MACE-MPA-0 (machine-learned potential) predicts that Nb4Mn4Ru4Al3Ga (P-43m) has an aggregate shear-wave velocity VS of 3.545 km/s and a Debye temperature ΘD from the average sound velocity of 483.1 K. PBEsol predicts that Sc2Se2Te (Immm) has an aggregate shear-wave velocity VS of 2.492 km/s and a Debye temperature ΘD from the average sound velocity of 278.0 K. PBEsol gives monoclinic PbCa3Ge2O8 (C2, no. 5) an aggregate shear-wave velocity VS of 2.624 km/s and a Debye temperature ΘD from the average sound velocity of 360.6 K. PET-MAD-S 1.6 (machine-learned potential) predicts that orthorhombic CaBa3TeSe3 (Amm2, no. 38) has an aggregate shear-wave velocity VS of 2.227 km/s and a Debye temperature ΘD from the average sound velocity of 223.9 K. PET-MAD-S 1.6 (machine-learned potential) predicts that orthorhombic Ti2HfZr3GeSi2 (Amm2, no. 38) has an aggregate shear-wave velocity VS of 3.137 km/s and a Debye temperature ΘD from the average sound velocity of 392.6 K. PBEsol predicts that orthorhombic PdTa3 (Cmmm, no. 65) has an aggregate shear-wave velocity VS of 2.034 km/s and a Debye temperature ΘD from the average sound velocity of 266.3 K. PBEsol gives monoclinic SnZrS4 (P21, no. 4) an aggregate shear-wave velocity VS of 2.568 km/s and a Debye temperature ΘD from the average sound velocity of 308.8 K. MACE-MPA-0 (machine-learned potential) predicts that tetragonal Sn4Co3FeLa4N4 (I-42m, no. 121) has an aggregate shear-wave velocity VS of 1.602 km/s and a Debye temperature ΘD from the average sound velocity of 206.0 K. PET-OMat-S (machine-learned potential) predicts that monoclinic NiKCs3O4 (Cm, no. 8) has an aggregate shear-wave velocity VS of 1.590 km/s and a Debye temperature ΘD from the average sound velocity of 181.5 K. MACE-MPA-0 (machine-learned potential) gives orthorhombic Mn2Sc2SiGe (Pmn21, no. 31) (remark: not the ground state) an aggregate shear-wave velocity VS of 3.256 km/s and a Debye temperature ΘD from the average sound velocity of 424.3 K. PBEsol predicts that FeIrPt6 (I4/mmm) has an aggregate shear-wave velocity VS of 2.313 km/s and a Debye temperature ΘD from the average sound velocity of 316.4 K. MACE-MPA-0 (machine-learned potential) predicts that monoclinic Ag3K2RbC6 (C2/m, no. 12) has an aggregate shear-wave velocity VS of 2.456 km/s and a Debye temperature ΘD from the average sound velocity of 276.3 K. HSE06 gives orthorhombic Zr4TeSe3 (Pmm2, no. 25) an aggregate shear-wave velocity VS of 3.214 km/s and a Debye temperature ΘD from the average sound velocity of 387.0 K. PET-OMAD-S+D3(BJ) (machine-learned potential) gives monoclinic BaSeS (Cc, no. 9) an aggregate shear-wave velocity VS of 1.321 km/s and a Debye temperature ΘD from the average sound velocity of 145.1 K. PET-OMat-S (machine-learned potential) predicts that orthorhombic Ir4MnCrTi6 (Amm2, no. 38) has an aggregate shear-wave velocity VS of 2.937 km/s and a Debye temperature ΘD from the average sound velocity of 400.5 K. PBEsol gives trigonal Al4PAsSb2 (P3m1, no. 156) an aggregate shear-wave velocity VS of 2.948 km/s and a Debye temperature ΘD from the average sound velocity of 333.4 K. MACE-MPA-0 (machine-learned potential) gives orthorhombic K8Au4P2BiSb (Imm2, no. 44) an aggregate shear-wave velocity VS of 1.187 km/s and a Debye temperature ΘD from the average sound velocity of 124.3 K. PBEsol predicts that monoclinic In2F3 (C2/m, no. 12) has an aggregate shear-wave velocity VS of 1.714 km/s and a Debye temperature ΘD from the average sound velocity of 217.9 K. SevenNet-0 (machine-learned potential) predicts that monoclinic Pd8VTi3 (C2/m, no. 12) has an aggregate shear-wave velocity VS of 1.915 km/s and a Debye temperature ΘD from the average sound velocity of 260.1 K. MACE-MPA-0 (machine-learned potential) predicts that orthorhombic Al4NiPt2Cu (Pmmm, no. 47) (remark: doubtful: it relaxed to a cell whose proportions differ from the given one's by over 8%) has an aggregate shear-wave velocity VS of 2.278 km/s and a Debye temperature ΘD from the average sound velocity of 320.3 K. PET-OMat-S (machine-learned potential) gives triclinic Co2Gd2B3C (P1, no. 1) an aggregate shear-wave velocity VS of 2.790 km/s and a Debye temperature ΘD from the average sound velocity of 391.0 K. PBEsol predicts that Pb6S2TeSe3 (Cm) has an aggregate shear-wave velocity VS of 1.906 km/s and a Debye temperature ΘD from the average sound velocity of 207.2 K. PET-OMAD-S (machine-learned potential) predicts that Hf2Te3Se5 (Pm) has an aggregate shear-wave velocity VS of 2.036 km/s and a Debye temperature ΘD from the average sound velocity of 224.2 K. PBEsol predicts that Sc3AuO6 (P-1) has an aggregate shear-wave velocity VS of 3.494 km/s and a Debye temperature ΘD from the average sound velocity of 518.5 K. MACE-MPA-0 (machine-learned potential) gives monoclinic BiSc3SbTe (C2, no. 5) an aggregate shear-wave velocity VS of 2.451 km/s and a Debye temperature ΘD from the average sound velocity of 272.5 K. r2SCAN predicts that monoclinic Bi4CaSrBa2Li4 (C2/m, no. 12) has an aggregate shear-wave velocity VS of 2.031 km/s and a Debye temperature ΘD from the average sound velocity of 213.7 K. SevenNet-0+D3(BJ) (machine-learned potential) predicts that monoclinic HgCdZn2Te3Se (Cm, no. 8) has an aggregate shear-wave velocity VS of 1.336 km/s and a Debye temperature ΘD from the average sound velocity of 144.8 K. r2SCAN predicts that cubic Y4CaSrO8 (F-43m, no. 216) has an aggregate shear-wave velocity VS of 3.161 km/s and a Debye temperature ΘD from the average sound velocity of 416.3 K. PET-MAD-S 1.6 (machine-learned potential) predicts that monoclinic Pt5Se2S2 (Pc, no. 7) has an aggregate shear-wave velocity VS of 2.127 km/s and a Debye temperature ΘD from the average sound velocity of 271.4 K. PET-OMAD-S (machine-learned potential) gives orthorhombic VNb3Ta2Ge4 (Amm2, no. 38) an aggregate shear-wave velocity VS of 2.670 km/s and a Debye temperature ΘD from the average sound velocity of 354.1 K. MACE-MPA-0 (machine-learned potential) gives orthorhombic Ni6Au4PdMn (Pmm2, no. 25) an aggregate shear-wave velocity VS of 1.222 km/s and a Debye temperature ΘD from the average sound velocity of 171.5 K. r2SCAN predicts that tetragonal Ga2Ir4Ca4SiGe (I4mm, no. 107) has an aggregate shear-wave velocity VS of 2.531 km/s and a Debye temperature ΘD from the average sound velocity of 304.9 K.